Computed values

Task: estimate the rMS-RPBEl result for an ultrathin sheet of CrSeBr (P3m1, #156) (3-layer) (remark: doubtful).
Answer: IP 4.65 eV

Q: What does r²SCAN+D3(BJ) give for the ZnGeO3 ilmenite(10-11) surface (16.5 Å thick)?
A: The IP is 7.31 eV.

Task: estimate the r2SCAN meta-GGA result for an ultrathin sheet of Hf2ZrSe6.
Answer: IP 5.96 eV

Task: estimate the HSE06 hybrid DFT result for the CaCO3-IIIb(010) surface (P-1, #2) (12.1 Å thick).
Answer: IP 7.52 eV

Q: What does DFT (PBEsol) give for the RbAu2PSe4(010) surface (I222, #23) (12.0 Å thick)?
A: The IP is 4.89 eV.

Q: What does vdW-DF-cx give for the ordered Mg0.2Cd0.8O(100) surface (I-4, #82) (3.9 Å thick)?
A: The IP is 5.70 eV.

Q: What does HSE06 hybrid DFT give for the (101) surface of Ba3Ni2O6 (I4/mmm) (7.6 Å film)?
A: The IP is 5.08 eV.

Q: What does DFT (PBEsol) give for a sheet of AlGeTe3?
A: The IP is 5.24 eV.